Simulation summary

* cubic Y2O3 in No. 206, defect pair of a F-on-O substitution and a Ca-on-Y substitution, charge +1, spin 1/2, on the Y site with 6 O at a mean 2.28 Å, about C1 symmetry: DD-PBE0 on HSE06 geometries net spin on all the Ca atoms 0.00 electrons, net spin on all the F atoms 0.00 electrons, net spin on all the O atoms 1.02 electrons, net spin on all the Y atoms -0.02 electrons